DFT results

Within transition-state theory on rev-vdW-DF2//r2SCAN+rVV10, tricarbonyl(trimethylenemethane)ruthenium adsorbed on a full inhibitor layer of butanoic acid (bound by nPrCOOH + OH* → C4H7O2* + H2O; 3.4 per nm²), less one molecule per cell, on a-SiO₂ (4.1 OH/nm²) (in-plane cell area 1.45 nm², pressure of the gas 10 Pa) (remark: not checked against measurements; one patch of a glass that a learned potential made; the slab has a lower form; with estimated vibrations) is found to have a common logarithm of the fraction of sites occupied by the intact molecule at equilibrium at 250 °C, disregarding reactions of -9.2.